Calculated properties

When the (001) facet of Pd$_{6}$AuIn$_{5}$ [Immm, No. 71] (13.6 Å film) is calculated with DFT-r2SCAN, the surface energy per unit area is 0.92 J m-2.

We ran rVV10+SOC on the (110) surface of TiAuAl [I4mm] (10.4 Å film) (remark: doubtful: it includes the strain energy of another functional's geometry) and found that its surface energy per unit area is 1.58 J m-2.

We ran DFT-r2SCAN on the (100) facet of RuPdO$_{4}$ [Cmmm, No. 65] (9.5 Å film) and found that its surface energy per unit area is 1.48 J m-2.

We ran DFT-r2SCAN on the (100) facet of Ti$_{2}$RhSi$_{2}$ [P4/mbm, No. 127] (9.1 Å film) and found that its surface energy per unit area is 2.35 J m-2.

When the (100) facet of Cu$_{5}$Al$_{2}$Si [I4/mmm, No. 139] (7.5 Å film) is calculated with DFT-PBEsol (remark: doubtful: the cells may differ in a second way, such as a distortion that only some of them made, so their differences needn't come from the stated change), the surface energy per unit area is 1.39 J m-2.

When the (11-20) facet of V$_{2}$CGe [R3m, No. 160] (4.4 Å film) is calculated with SevenNet-l3i5 (machine-learned potential), the surface energy per unit area is 2.11 J m-2.

When the (10-10) facet of Sc$_{3}$Ru$_{2}$Ir [P-3m1, No. 164] (3.9 Å film) is calculated with DFT-PBEsol, the surface energy per unit area is 2.06 J m-2.

We ran HISS on the (110) facet of Cu$_{2}$GeS$_{3}$ [Cmc2$_{1}$, No. 36] (11.1 Å film) (remark: doubtful: it includes the strain energy of another functional's geometry) and found that its surface energy per unit area is 0.42 J m-2.

When the (101) facet of BaCaGa [P4/nmm, No. 129] (4.3 Å film) is calculated with DFT-r2SCAN, the surface energy per unit area is 0.51 J m-2.

We ran HISS on the (11-20) facet of KLiPdCl$_{6}$ [P312, No. 149] (9.4 Å film) (remark: doubtful: it includes the strain energy of another functional's geometry) and found that its surface energy per unit area is 0.43 J m-2.

We ran DFT-r2SCAN on the (100) facet of CoTi$_{2}$Ge$_{2}$ [P4/mbm, No. 127] (12.1 Å film) and found that its surface energy per unit area is 1.86 J m-2.

We ran rev-vdW-DF2 on the (100) facet of W$_{2}$B$_{3}$ [Imm2, No. 44] (12.1 Å film) (remark: doubtful: it includes the strain energy of another functional's geometry) and found that its surface energy per unit area is 3.71 J m-2.

When the (110) facet of Zr$_{2}$NbAu [P4/mmm, No. 123] (9.7 Å film) is calculated with HSE03 (remark: doubtful: it includes the strain energy of another functional's geometry), the surface energy per unit area is 1.76 J m-2.

When the (100) facet of Mg$_{6}$CuZn [I4/mmm, No. 139] (6.6 Å film) is calculated with DFT-r2SCAN, the surface energy per unit area is 0.84 J m-2.

We ran vdW-DF-C09 on the (110) facet of MgLaYAg [P4mm, No. 99] (7.9 Å film) (remark: doubtful: it includes the strain energy of another functional's geometry) and found that its surface energy per unit area is 1.21 J m-2.

When the (10-11) facet of Ti$_{2}$V$_{4}$W$_{3}$ [P-3m1, No. 164] (10.2 Å film) is calculated with r²SCAN+D3(BJ) (remark: doubtful: it includes the strain energy of another functional's geometry), the surface energy per unit area is 3.06 J m-2.